Q: What does r2SCAN give for TaNb2Mo2 (space group Cmcm)?
A: The C44 is 103 GPa, the C55 is 30.9 GPa and the C66 is 52.3 GPa.

Q: What does r2SCAN give for YRh2B (space group Cmcm)?
A: The mean Bader charge on yttrium atoms is 1.76 e, the mean Bader charge on rhodium atoms is -0.86 e and the mean Bader charge on boron atoms is -0.03 e.

Task: estimate the r2SCAN result for Zr4SnC2As (space group P-6m2).
Answer: atomic volume 17.3 Å³/atom

Task: estimate the r2SCAN result for La3YMg4 (space group P4/mmm).
Answer: λ at the reflectance dip 510 nm and dip reflectivity R_dip 52 %

Q: What does r2SCAN give for Mg2Pd4AuSb (space group R-3m)?
A: The Re(ε) at 633 nm is -4.7 and the imaginary part of the dielectric constant at a wavelength of 633 nm is 9.2.

Task: estimate the r2SCAN+rVV10 shifted to the HSE06 gap result for Cs3NdPm2S6 (space group C2/m).
Answer: refractive index at 589 nm normal to the ab plane 2.23, refractive index for 589 nm light polarised parallel to the b-axis 2.32 and refractive index along the a axis at 589 nm 2.32

Q: What does r2SCAN give for Zr6MnP2 (space group P-62m)?
A: The Zr 4d PDOS per atom integrated over occupied states is 3.1, the occupied Zr 4d band center relative to the Fermi level is -1.77 eV, the Mn 3d PDOS per atom integrated over occupied states is 5.7, the occupied Mn 3d band center relative to the Fermi level is -2.37 eV, the P 3p PDOS per atom integrated over occupied states is 3.8 and the occupied P 3p band center relative to the Fermi level is -3.86 eV.

Q: What does r2SCAN give for Ag2Au9In (space group P4/mmm)?
A: The resistivity × MFP, worst axis is 10.6 ×10⁻¹⁶ Ω m².

Task: estimate the r2SCAN+rVV10 result for BaSrZnS3 (space group Pnma).
Answer: heat of formation -1.98 eV atom⁻¹

Task: estimate the r2SCAN with spin–orbit coupling result for Cu2HfTe2Se (space group C2/m).
Answer: energy separation of the spin-split valence bands 0.00 meV, coefficient α of the SOC-induced valence-band spin splitting 0.00 eV Å, magnitude of the conduction-band spin splitting 0.00 meV and conduction-band spin-splitting coefficient α 0.00 eV Å

Q: What does r2SCAN give for TaNi14Ga (space group P4/mmm)?
A: The magnetic moment at the Ta site is -0.11 μ_B.

Task: estimate the r2SCAN result for V4GeSiN2 (space group P-6m2).
Answer: ħω_p 3.27 eV, Fermi-surface rms average of v_F 3.28 ×10⁵ m/s, product of resistivity and mean free path 16.8 ×10⁻¹⁶ Ω m², ħω_p,min 2.49 eV, Drude plasma energy (maximum over directions) 3.60 eV and ρλ along the most favorable axis 13.6 ×10⁻¹⁶ Ω m²